Computed values

According to HISS, a near-interface arsenic vacancy in the Al₂O₃/Ga-terminated GaAs(001) stack (d = 1.7 Å from interface 1 on the GaAs side, upper GaAs (001) face with cation termination contacting Al₂O₃, 4×Ga coordination) (remark: one site in one model; a metastable level in HSE06; the defect moves or rebonds away from this site; includes a wider rearrangement of the stack; not converged with the cell's size; the same calculation in HSE06 missed its lab check) has an Et − Ev (0/-1), GaAs of 1.13 eV.